{"compound": "ScNbH2", "space_group": "Pmmm", "system": "+2.4% uniaxial strain along [100]", "method": "RPBE", "density of states within about 0.2 eV of the Fermi energy [states/eV per atom]": 0.479, "average band velocity magnitude at E_F [10⁵ m/s]": 3.068}
{"compound": "NbP", "space_group": "P-6m2", "method": "r2SCAN meta-GGA", "density of states within about 0.2 eV of the Fermi energy [states/eV per atom]": 0.221, "average band velocity magnitude at E_F [10⁵ m/s]": 3.486}
{"compound": "ReCrS4", "space_group": "P-6m2", "method": "rVV10", "density of states within about 0.2 eV of the Fermi energy [states/eV per atom]": 0.639}
{"compound": "Ta2Se5", "space_group": "P2/m", "method": "r²SCAN+rVV10", "density of states within about 0.2 eV of the Fermi energy [states/eV per atom]": 0.572}
{"compound": "Fe2Co3Pt3", "space_group": "P4mm", "system": "+0.5% uniaxial strain along [100]", "method": "DFT (PBEsol)", "density of states within about 0.2 eV of the Fermi energy [states/eV per atom]": 0.835, "electron spin polarization in an energy window around E_F [%]": -36.26, "largest single-site spin moment (m_max) [Bohr magnetons]": 2.902, "E(ε) − E(0) [meV per atom]": 0.192, "uniaxial stress (tension positive) [GPa]": 0.943}
{"compound": "NiPt", "space_group": "Pm-3m", "method": "DFT (PBEsol)", "density of states within about 0.2 eV of the Fermi energy [states/eV per atom]": 1.667}
{"compound": "SnAl2", "space_group": "I4/mmm", "system": "on the lattice of GaAl2", "method": "DFT-LDA", "density of states within about 0.2 eV of the Fermi energy [states/eV per atom]": 0.419}
{"compound": "Zn2C", "space_group": "Pnnm", "system": "on the lattice of Cu2C", "method": "AM05", "density of states within about 0.2 eV of the Fermi energy [states/eV per atom]": 0.086}